First-principles data

| formula | system | theory | d_avg of the bonds involved in the stretching mode [Å] |
|---|---|---|---|
| (101)-oriented alpha-cristobalite SiO₂ with 4.9 Q3 Si-OH surface sites per nm² | band of the O-H stretch of OH bonded to Zr (the highest in wavenumber of 3 such; one mode per cell) at the reacting site before the step Zr-O-H* + Hf(NMe2)4 → Zr-O-Hf(NMe2)3* + HNMe2 (earlier: ZrCl4 binds at O-H and loses Cl as HCl, then H2O replaces the grafted group's Cl with OH, releasing HCl (three times)), cell covering 1.6 square nanometres | rev-vdW-DF2 | 0.965 |